Calculated properties

TASK run on O interstitial near the amorphous HfO2/amorphous SiO2 interface, site in a-HfO2 at 5.3 Å from interface no. 1, bound to 2 O in the +2 state and to 3 Hf in the -2 state (remark: one site in one model; the defect moves or rebonds away from this site; not converged with the cell's size; the same calculation in HSE06 missed its lab check) finished: ε(0/-2) − E_VBM, a-HfO2 = 1.05 eV